* the gas-phase dissociative ionization e⁻ + WCl5(OSiMe3) → WCl5⁺ + OSiMe3 + 2 e⁻: ωB97M-V//ωB97X-D3(BJ) (remark: not checked against measurements) 0 K thermochemical limit for the reaction 12.18 eV
* gaseous MgCl(NEtMe), name: chloro(ethylmethylamido)magnesium: binary-encounter-Bethe (BEB) theory on Hartree-Fock orbitals with an ωB97M-V threshold (remark: this method missed its lab check) maximum total ionisation cross section by electron impact 16.2 Å²
* F-43m phase of BAs with Sn-for-B substitution at 3.12% of the B positions (doping level 1.1×10²¹ cm⁻³), periodic array of neutral dopants, at the undoped r2SCAN lattice, no spin-orbit coupling: LAK on r2SCAN geometries (remark: the same calculation in HSE06 missed its lab check) theoretical shift in bandgap energy from the undoped to the doped crystal (host-like band edges) -0.128 eV
* amorphous Si3N4 surface with 4.3 F/nm² and 4.3 NH/nm², etch step (*N)2(*NH)SiF + CHF3(g) → (*N)2SiF2 + *NH(CHF2) (CHF3 breaking the Si-N back bond (to *NH)), at the Si that starts bonded to F at 1.59, N at 1.69, N at 1.80 and N at 1.84 Å, whose 1.69 Å bond breaks, 1.16 nm² cell: RPBE//r2SCAN+rVV10 (remark: r2SCAN+rVV10 missed its lab check on barriers; a state is metallic, and so sensitive to the k-mesh; a structure isn't fully relaxed; its edge-sharing tetrahedra may be unusually reactive; one patch of a glass that a learned potential made; one site of one small amorphous model; other bonds change too; the surface is metastable, as it has a lower form) Ea (from the adsorbed state) 2.29 eV, transition-state energy relative to the separated reactants 2.41 eV, reverse activation barrier 4.60 eV, overall reaction barrier, taken as the greatest climb from any state to one after it 2.41 eV
* LiF(100), ligand transfer F* + TiBr4 → Br* + TiFBr3, which hands Br to a top Li atom (originally bonded to 5 F), 1.18 nm² cell: r2SCAN+rVV10 (remark: not checked against measurements) pre-reaction adsorption energy, negative for a bound state -0.49 eV, ΔE (separated reactants → separated products) 0.15 eV
* 4H-SiC, interstitial Ru atom (Ru_i), 4H polytype, charge +1, spin 1/2, about Cs symmetry, nucleus: C with 4 Si at 1.86 to 1.98 Å and 1 Ru at 2.35 Å, 2.35 Å from the atom with the most spin: DFT-HSE06 local spin population from Voronoi analysis 0.067 electrons, spin-up minus spin-down s occupation in the atom's PAW sphere 0.005 electrons, p-projected spin magnetization within the atom's PAW sphere 0.023 electrons
* amorphous In-Ga-Zn-O (In:Ga:Zn = 3:1:2), Zn atom (bonded to 4 O; 3.90 Å from the defect) at an O vacancy (charge +2; the missing O was bonded to 4 In; nearest metals In at 2.3 Å, In at 2.4 Å, In at 2.5 Å, In at 2.6 Å and Ga at 3.5 Å): DFT-r2SCAN (remark: such values missed their lab check; a learned potential made the glass) ⁶⁷Zn NQCC (C_Q) -18.1 MHz, quadrupolar asymmetry parameter ηQ 0.74
* β-ZrF4(100) with one added ZrF4 unit, reaction Zr* + 4 F* + 2 Htfac(g) → ZrF2(tfac)2(g) + 2 HF(g) (tfac = trifluoroacetylacetonate) at the added Zr atom (originally bonded to 6 F), 1.54 nm² cell: ωB97M-V//r2SCAN+rVV10 (remark: r2SCAN+rVV10 missed its lab check on which materials etch) overall reaction energy, normalized per atom removed 1.47 eV
* amorphous form of InGaZnO4, Zn atom (bonded to 4 O; 3.63 Å from the defect) at an O vacancy with one H 4.0 Å away (charge -1; as H on metal; the missing O was bonded to 1 In, 1 Ga and 1 Zn; the metals nearest to the vacant site are Ga at 1.4 Å, In at 1.7 Å, Zn at 2.2 Å, Zn at 3.3 Å and In at 3.5 Å): HSE06 on r2SCAN geometries (remark: such values missed their lab check; a learned potential made the glass; metals trap two of the electrons, and in HSE06 such forms are almost never as stable as charge +1) ⁶⁷Zn NQCC (C_Q) -23.7 MHz
* TMS-functionalized α-cristobalite SiO2(101) with 2.4 O-TMS and 2.4 OH per nm², C atom (in a molecule with no bond to the surface; bonded to 3 H and C; one of 4 alike) of intact adsorbed Si(OEt)4, coverage 0.61 per nm²: HSE06 ΔSCF on r2SCAN+rVV10 geometries (remark: not checked against measurements; one of several forms of this termination) ΔEB(C 1s) versus C bonded to 3 H and C in Si(OEt)4 vapour -0.73 eV
* alpha-Al2O3 (R-3c), complex of F replacing O and Ca replacing Al (FO–CaAl), charge +1, spin 1/2, about C1 symmetry, nucleus: Al with 6 O at 1.80 to 2.03 Å, 2.0 Å from the atom with the most spin: DFT-HSE06 ²⁷Al quadrupolar coupling constant 5.06 MHz, electric field gradient asymmetry parameter 0.36, local spin population from Voronoi analysis -0.007 electrons, spin-up minus spin-down s occupation in the atom's PAW sphere -0.002 electrons, p-projected spin magnetization within the atom's PAW sphere -0.003 electrons, d-orbital spin population in the atom's PAW sphere -0.002 electrons
* reaction Al(C2H5)(Cp)* → Al(C2H5)* + (Cp)* on Al/Ir-terminated IrAl(110): harmonic transition-state theory on optB88-vdW//rev-vdW-DF2 (remark: the same calculation in rev-vdW-DF2 missed its lab check on barriers; an adsorbate's ring lies on the surface, and has nearly left its metal; the barrier may be too low, as DFT didn't follow the whole path) log₁₀ of the forward rate constant kf (s⁻¹) at 200 °C 0.7, log₁₀ of the forward rate constant kf (s⁻¹) at 300 °C 3.0, log₁₀ of the forward rate constant kf (s⁻¹) at 400 °C 4.5
* interstitial P atom beneath the ZrSi2(021) surface with Si termination, axes c < a < b, 1.6 P atoms/nm², most stable site up to 2.58 Å deep: r2SCAN+rVV10 on rescaled rev-vdW-DF2 geometries (remark: the same calculation in rev-vdW-DF2 missed its lab check on pure metals; a whole plane shifted sideways, so it may depend on the slab's size; metastable, as a structure with a displaced host atom lies over 1 eV lower) absorption energy of P relative to PH3(g) − 3/2 H2(g) (negative = exothermic) 2.38 eV, ΔE vs. P(ads) 3.84 eV
* α-GeTe (R3m), interstitial Al: DFT-HSE06 (remark: a lower state may be missing; the guest may have taken a host atom's site; spin-orbit coupling matters here, and is left out; this method missed its lab check) (+/−) defect level above the top of the valence band 0.25 eV, (+/−) defect level below the bottom of the conduction band 0.47 eV
* H-Ge(111) surface with each top Ge atom singly terminated, etch step (*Ge)Ge(OH)3 + HCl(g) → *GeH + GeCl(OH)3(g) (HCl breaking the last Ge-Ge back bond), 1.25 nm² cell: HSE06-D3(BJ)//r2SCAN+rVV10 (remark: not checked against measurements) pre-reaction adsorption energy (negative = favorable) -0.44 eV, ΔE_rxn with reactants and products at infinite separation 0.19 eV, reaction energy before product desorption (relative to isolated reactants) -0.19 eV, energy required to desorb the volatile reaction product 0.37 eV
* amorphous In-Ga oxide (In:Ga = 3:1), O atom (bonded to 1 In and 2 Ga; 2.56 Å from the defect) at an O vacancy (charge 0; the missing O was bonded to 2 In and 2 Ga; nearest metals Ga at 1.7 Å, In at 2.3 Å, Ga at 2.4 Å, In at 2.5 Å and Ga at 3.5 Å): LAK on r2SCAN geometries (remark: such values missed their lab check; a learned potential made the glass; the structure isn't a minimum in HSE06; it may ionize in a larger cell; the sign means little, as η is near 1) ¹⁷O quadrupolar coupling constant C_Q -4.67 MHz
* GaP (F-43m), P primary knock-on atom (PKA), bonded to 4 Ga, 144-atom cell at 0 K, kicked along [-0.2 -1 -0.57], 29° from pointing at a bonded neighbour, on a line that passes 1.1 Å from the Ga atom 2.1 Å ahead, one trajectory after a recoil of 20.6 eV: r2SCAN molecular dynamics (remark: may be off, as a trajectory didn't conserve energy well) PE at 4 fs, referenced to the perfect lattice 1.59 eV, PE at 5.04 fs, referenced to the perfect lattice 2.61 eV, PE at 8.38 fs, referenced to the perfect lattice 7.26 eV, PE at 12.45 fs, referenced to the perfect lattice 9.61 eV, PE at 17.02 fs, referenced to the perfect lattice 6.18 eV, PE at 25.97 fs, referenced to the perfect lattice 7.33 eV
* amorphous MgSiO3 network, reaction Mg-O + NH3 → Mg-NH2 + H-O of one molecule with one Mg-O bond, at one 2.09 Å bond picked as typical, with the attacked Mg bonded to 5 O, and the leaving O to 1 Si and 3 Mg at angles of 91°, 95° and 104° to the bond: r2SCAN+rVV10 (remark: a learned potential made the glass; other bonds change too; rough, as the saddle's unstable mode wasn't resolved; a higher saddle may lie on the way) zero-point energy correction to the transition-state energy relative to the free gas and the empty glass 0.13 eV
* originally bare monoclinic HfO2(-111) on which O has been replaced by 2 Cl at 1.5 per nm², recoil ejection of HfCl from the surface, kick along the outward normal to the group HfCl as a whole with ligands that it shared with its neighbours, which has 6 Hf-O, 1 Hf-Cl and 1 Cl-Hf bonds to the surface and whose Hf lies 2.49 Å below the highest atom, 1.31 nm² cell at 0 K, one trajectory after a recoil of 24.13 eV, the departing fragment being the kicked atoms with any ligands that hung on them, less any that have broken away: r2SCAN molecular dynamics sphere-projected magnetic moment of the leaving fragment at 12.79 fs 0.00 Bohr magnetons, sphere-projected magnetic moment of the leaving fragment at 23.01 fs 0.00 Bohr magnetons, sphere-projected magnetic moment of the leaving fragment at 35.84 fs 0.00 Bohr magnetons, sphere-projected magnetic moment of the leaving fragment at 49.49 fs 0.00 Bohr magnetons, sphere-projected magnetic moment of the leaving fragment at 64.42 fs 0.00 Bohr magnetons, sphere-projected magnetic moment of the leaving fragment at 79.08 fs 0.00 Bohr magnetons
* gas-phase ion-pair formation e⁻ + CoCl2(thf) → CoCl(thf)⁺ + Cl⁻ + e⁻, thf: tetrahydrofuran: PBE0-D3(BJ)//ωB97X-D3(BJ) (remark: not checked against measurements) 0 K thermochemical limit for the reaction 7.15 eV
* WC (P-6m2), B migration by the interstitial mechanism, on the way B takes a site of C and pushes that atom out: DFT-r2SCAN (remark: not checked against measurements; a lower path may have been missed) Em in the (001) plane (w/o ZPE) 4.54 eV, ZPE-corrected diffusion barrier in the (001) plane 4.50 eV
* third intermediate in breaking the Si-N bond of the silicon nitride model cluster Si(NH2)2(OH)-NHSiH3 with H3PO4 in water, no further explicit waters, etchant at 1 mol/L, associative path; at this point: adduct: B3LYP-D4/C-PCM r(Si–N_leaving) 1.958 Å
* gaseous MoCl5(NCO), name: pentachloro(isocyanato)molybdenum: binary-encounter-Bethe (BEB) theory on G0W0 levels//ωB97X-D3(BJ) (remark: not checked against measurements) total electron impact ionisation cross-section at 100 eV 25.8 Å², total electron impact ionisation cross-section at 200 eV 20.3 Å², total electron impact ionisation cross-section at 500 eV 11.9 Å², total electron impact ionisation cross-section at 1000 eV 7.17 Å²
* H loss from C2H4* to give CH2CH* and H* on the Si-terminated (210) facet of HfSi (axis convention b < c < a): RPBE//rev-vdW-DF2 (remark: not checked against measurements) energy change of the surface reaction, each species adsorbed on its own 0.18 eV